First-principles data

## Cu4SnBi10 in R3m, on the lattice of Cu4SnSb10
HSE06 hybrid DFT results
calculated energy band gap: 0.00 eV